Computed values

At the rSCAN level, ZrReS2Te2 [P-6m2] shows a density of states within about 0.2 eV of the Fermi level of 0.920 states/eV per atom.
According to DFT (LDA), CoCuSn2 [P-6m2, hexagonal] has a density of states within about 0.2 eV of the Fermi level of 0.781 states/eV per atom.
According to DFT (PBE), LuH2 [Fm-3m] (on the lattice of LaH2) has a density of states within about 0.2 eV of the Fermi level of 0.258 states/eV per atom, a mean Fermi velocity of 6.094 10⁵ m/s, a shear modulus (Hill average) of 23.73 GPa, a Young's modulus (Hill average) of 45.25 GPa, an elastic constant C11 of 51.02 GPa and an elastic constant C12 of -4.81 GPa.
According to PBE+D3(BJ), MoReS4 [P-6m2, hexagonal] has a density of states within about 0.2 eV of the Fermi level of 0.579 states/eV per atom.
At the PW91 level, AuNi2Sn [P-6m2, hexagonal] (same cell size and shape as AuCu2Sn) shows a density of states within about 0.2 eV of the Fermi level of 0.731 states/eV per atom and a mean Fermi velocity of 3.474 10⁵ m/s.
According to r2SCAN+rVV10, GaBAsSb [R3m, rhombohedral] has a density of states within about 0.2 eV of the Fermi level of 0.333 states/eV per atom and a mean Fermi velocity of 9.470 10⁵ m/s.
At the rev-vdW-DF2 level, FeVN2Cl2 [P-6m2, hexagonal] (under uniaxial strain of -1% in the [1-100] direction) shows a density of states within about 0.2 eV of the Fermi level of 0.436 states/eV per atom, a spin polarisation near the Fermi level of 17.36 %, a largest spin moment on one atom of 3.398 μB, an energy relative to the unstrained cell of 0.744 meV/atom and a uniaxial stress, positive in tension of -1.551 GPa.
According to DFT (r2SCAN), B2 MgAu [Pm-3m, cubic] has a density of states within about 0.2 eV of the Fermi level of 0.268 states/eV per atom and a mean Fermi velocity of 14.07 10⁵ m/s.
According to DFT (LDA), Ag2MnSnS4 [I-42m] (remark: doubtful) has a density of states within about 0.2 eV of the Fermi level of 0.270 states/eV per atom and a spin polarisation near the Fermi level of 29.13 %.
At the DFT (LDA) level, HfV2MoN4 [P2/m, monoclinic] (biaxial ε_∥ = -2.4%, (001) plane) shows a density of states within about 0.2 eV of the Fermi level of 0.336 states/eV per atom.
At the DFT (PBE) level, PdNi3Ge4 [Pm] shows a density of states within about 0.2 eV of the Fermi level of 0.321 states/eV per atom.
According to DFT (LDA), CuHfN2 [P3m1, trigonal] (under uniaxial strain of -1.5% in the [0001] direction) has a density of states within about 0.2 eV of the Fermi level of 0.823 states/eV per atom, a mean Fermi velocity of 2.665 10⁵ m/s and an energy relative to the unstrained cell of 2.823 meV/atom.
According to LDA+SOC, YGa2 [P6/mmm, hexagonal] has a density of states within about 0.2 eV of the Fermi level of 0.419 states/eV per atom and a mean Fermi velocity of 6.367 10⁵ m/s.
At the DFT (PBE) level, OsCoSb4 [P2/m, monoclinic] (biaxial ε_∥ = +1%, (001) plane) (remark: doubtful) shows a density of states within about 0.2 eV of the Fermi level of 0.188 states/eV per atom.
At the DFT (LDA) level, a two-dimensional (2D) nanosheet of TiTe2 shows a density of states within about 0.2 eV of the Fermi level of 0.482 states/eV per atom and a mean in-plane Young's modulus of the sheet of 44.87 N/m.
At the DFT (PBE) level, LiYZn4Ge4 [P4mm, tetragonal] shows a density of states within about 0.2 eV of the Fermi level of 0.201 states/eV per atom.
According to revTPSS, Zr2AgC [P6_3/mmc, hexagonal] (same cell size and shape as Zr2InC) has a density of states within about 0.2 eV of the Fermi level of 0.897 states/eV per atom.
According to DFT (LDA), WReS2Se2 [P-6m2, hexagonal] has a density of states within about 0.2 eV of the Fermi level of 0.508 states/eV per atom and a largest spin moment on one atom of 0.000 μB.
According to rev-vdW-DF2, Ge2SbGaTe5 [P3m1, trigonal] (biaxial ε_∥ = +3%, (0001) plane) (remark: doubtful) has a density of states within about 0.2 eV of the Fermi level of 0.226 states/eV per atom.
At the DFT (PBEsol) level, LaSbFe2O6 [R32, rhombohedral] shows a density of states within about 0.2 eV of the Fermi level of 0.562 states/eV per atom, a spin polarisation near the Fermi level of -64.18 % and a largest spin moment on one atom of 2.622 μB.
According to AM05, ordered Hf1.5Zr0.5N [Amm2, orthorhombic] (pressurized to 20 GPa) has a density of states within about 0.2 eV of the Fermi level of 0.427 states/eV per atom.
According to DFT (r2SCAN), Pt3Al4 [C2/m, monoclinic] has a density of states within about 0.2 eV of the Fermi level of 0.361 states/eV per atom.
At the SCAN level, Ti2IrPtSi4 [Pm, monoclinic] (+3% equibiaxial strain in (100), other strain components zero) shows a density of states within about 0.2 eV of the Fermi level of 0.489 states/eV per atom, an energy relative to the unstrained cell of 29.58 meV/atom and a mean in-plane stress, positive in tension of 10.90 GPa.
At the DFT (PBEsol) level, GaVS4 [Cmmm, orthorhombic] (pressurized to 5 GPa) shows a density of states within about 0.2 eV of the Fermi level of 0.404 states/eV per atom.